DFT results

## AlSbO3 (space group P21/c)
HSE06 results
theoretical bandgap: 3.55 eV